With PET-MAD-S 1.6 (machine-learned potential), we obtain for Ca4PAsI2 (C2/m) a volume of 30 Å³/atom.

With GGA-PBEsol, we obtain for the (100) surface plane of Au2 Y3 (P4/mbm) (12.1 Å thick film) a mean distance to the nearest neighbour of 2.911 Å, a distance between the film's outermost nuclei of 9.975 Å and a shortest distance between two atoms of 2.861 Å.

Calculations on Ge2 Sn1 Te3 (Cm) with TPSS (remark: doubtful: it includes the strain energy of another functional's geometry) yield a formation energy of -0.2 eV/atom.

With r2SCAN meta-GGA, we obtain for the (0001) surface plane of alpha-quartz germanium oxide (P3_121) (5.6 Å thick film) an ionization energy of 8.3 eV.